| Crystal | Case | Functional | Remark | Barrier height measured from the adsorbed state [eV] | Transition state energy with respect to the separated reactants [eV] | Activation energy of the reverse reaction, measured from the adsorbed products [eV] | Overall activation barrier including product desorption (maximum energy increase from any state to a subsequent one) [eV] |
|---|---|---|---|---|---|---|---|
| α-quartz SiO2(0001) with 9.7 geminal OH groups per nm² | etch step (*O)2Si(OH)2 + HBr(g) → (*O)2SiBr(OH) + H2O(g) (HBr replacing OH), 1.44 nm² supercell | rev-vdW-DF2//r2SCAN+rVV10 | r2SCAN+rVV10 missed its lab check on barriers | 0.99 | 0.78 | 0.40 | 0.99 |